{"formula": "Ba3Fe2O6", "sg": "I4/mmm", "xc": "Boltzmann equation in r2SCAN+U", "remark": "without scattering by spins", "lattice thermal conductivity anisotropy κ_max/κ_min at room temperature (r2SCAN+U)": 1.45, "smallest eigenvalue of the κ_lat tensor (r2SCAN+U, T = 300 K) [W/mK]": 3.92, "directionally averaged κ_L at room temperature (BTE, r2SCAN+U) [W/mK]": 5.10}